Computed values

With LAK ΔSCF on r2SCAN geometries, we obtain for the nearest metal to an H on metal at interstitial H (charge -1) in a-InGaZnO4 (cooling rate 270 K/ps) (remark: not checked against measurements; a learned potential made the glass; some sites include a lasting rearrangement of the glass; most sites probably have a lower form) a 1-standard-deviation spread of the Ga 2p XPS chemical shift over the 12 sites at which that atom is gallium of 0.23 eV and a 1-standard-deviation spread of the In 3d XPS chemical shift over the 6 sites at which that atom is indium of 0.32 eV. Calculations on the etch step (*CH2)2(*O)SiF + HF(g) + H2O(g) → (*CH2)(*O)SiF2 + *CH3 + H2O(g) (HF breaking the Si-C back bond, with H2O as the proton's relay; CH2 in place of two of the site's O neighbours) on OH-covered SiO2 (101) surface (α-cristobalite model) with 4.9 (Si-O)3Si-OH groups per nm² (in-plane supercell area: 1.63 nm2) with ωB97M-V//r2SCAN+rVV10 (remark: not checked against measurements) yield a coadsorption energy of the two molecules before reaction (negative = bound) of -1.22 eV, a reaction energy from the separated reactants to the separated products of -0.98 eV, a ΔE_rxn (separated reactants → adsorbed products, before desorption) of -1.46 eV and a desorption energy of the product molecule of 0.48 eV. Calculations on interstitial carbon in AlOs [Pm-3m, no. 221] (lowest-energy site, C coordinated by 2 Al and 4 Os) with r2SCAN yield a shortest C-Al interatomic distance of 1.92 Å, a shortest C-Os interatomic distance of 2.06 Å and a shortest distance from C to any Al site of the undistorted host lattice of 1.50 Å. Calculations on vacancy-compensated La-doped Pca2₁ ZrO2, La on 6.25% of cation sites and vacancies on 1.56% of O sites (no applied stress, one quasirandom Zr30La2O63 supercell, single-domain homogeneous reversal, Pbcm-mediated, O crossing from one side of the cation planes to the other) with r2SCAN+rVV10 (remark: this method missed its lab check; real films switch at far lower fields) yield an intrinsic E_c from the steepest slope of the path (forward) of 14.3 MV/cm and a backward intrinsic coercive field (maximum-slope estimate from the switching path) of 13.7 MV/cm. With r2SCAN+rVV10, we obtain for HBr on the bare Ta-terminated θ-TaN(0001) surface (molecular adsorption, coverage 1.12 nm⁻²) (remark: the surface is metastable, as it has a lower form; at best metastable, as a reacted form is lower in r2SCAN+rVV10) a net charge of the adsorbed species by Bader partitioning of -0.07 e and a Φ(with adsorbate) − Φ(without adsorbate) of -0.74 eV. Calculations on the reaction [C4H7O2]* + Ru(tmm)(CO)3 → [C4H7O2]Ru(tmm)(CO)2* + CO (Ru(tmm)(CO)3 = tricarbonyl(trimethylenemethane)ruthenium) at a full inhibitor layer of butanoic acid (bound by nPrCOOH + NH2* → C4H7O2* + NH3; 4.3 per nm²), less one molecule per cell, on NH2/NH-terminated amorphous Si3N4 (4.3 NH2/nm², 4.3 NH/nm²) (1.16 nm² slab cell, gas phase at 10 Pa) with transition-state theory on rev-vdW-DF2//r2SCAN+rVV10 (remark: not checked against measurements; an unconfirmed saddle; its edge-sharing tetrahedra may be unusually reactive; one patch of a glass that a learned potential made; the slab has a lower form; with estimated vibrations) yield a common logarithm of the net per-site reaction rate in s⁻¹ at 150 °C, competition from other reactions ignored of -20.8, a common logarithm of the net per-site reaction rate in s⁻¹ at 250 °C, competition from other reactions ignored of -16.8 and a common logarithm of the net per-site reaction rate in s⁻¹ at 350 °C, competition from other reactions ignored of -14.2. Calculations on the fcc copper (001) junction containing 7 chlorine atoms per square nanometre at the interface (stacking from bottom to top, close-packed rows parallel) with r2SCAN (remark: an idealized interface) yield a σ_Bader(Cl) of -4.3 e/nm². With r2SCAN, we obtain for a Zn atom (bonded to 4 O; 3.23 Å from the defect) at an O vacancy holding one H (charge -1; as H on metal; the missing O was bonded to 2 Ga and 1 Zn; nearest metals Ga at 1.4 Å, Zn at 1.5 Å, Ga at 2.1 Å, Zn at 3.1 Å and Ga at 3.3 Å) in a-GaZnO (Ga:Zn = 2:1) (remark: not checked against measurements; a learned potential made the glass; metals trap two of the electrons, and in HSE06 such forms are almost never as stable as charge +1; without the cell's charged background, about 0.2 eV higher per unit of positive charge; with the core hole its sign may differ) an initial-state contribution to the Zn 1s binding energy shift from the average over Zn atoms in the defect-free film of -0.07 eV and a Zn 1s binding energy shift in the initial-state approximation, relative to the same atom without the defect of 0.00 eV. With RPBE//rev-vdW-DF2, we obtain for the reaction ScI* → Sc* + I* on Al/Sc-terminated Al3Sc(111) precovered with 13.8 Al per nm² (periodic surface cell of 1.16 square nanometres) (remark: this method puts whole depositions too far uphill) a surface reaction energy ΔE, each adsorbate in its own cell of 1.22 eV. With r2SCAN+rVV10, we obtain for the ligand transfer F* + Al(CH3)3 → CH3* + AlF(CH3)2, which hands CH3 to the added Hf atom (originally bonded to 6 F) on HfF4 (100) with one HfF4 unit added (in-plane supercell area: 1.52 nm2) a transition-state Bader charge of the reacting Hf atom of 2.75 e, a transition-state Bader charge of the reacting F atom of -0.76 e, a transition-state Bader charge of the reacting Al atom of 2.40 e and a transition-state Bader charge of the reacting C atom of -0.52 e. Calculations on ZrO2 (Pca2₁) doped with Ti at 6.25% of the cation sublattice (film orientation (001), biaxial strain -1%, alloy model: one Zr30Ti2O64 SQS, domain state: single, tensor axes: 1 = long axis, 3 = P direction from the fluorite reference) with r2SCAN+rVV10 yield an electronic (clamped-ion) part of the piezoelectric coefficient e33 of 0.69 C m⁻², an internal-strain term of e33 of -2.22 C m⁻² and a clamped-ion component C33 of the elastic tensor of 432 GPa. With r2SCAN+rVV10, we obtain for C substituting for S in freestanding pentagonal-structured monolayer PdS2 (remark: a lower bound, as the guest's own compounds aren't counted; not checked against measurements) a ΔH_f of the neutral defect, S-rich, C referenced to graphite of 2.60 eV and a ΔH_f of the neutral defect, Pd-rich, C referenced to graphite of 2.28 eV.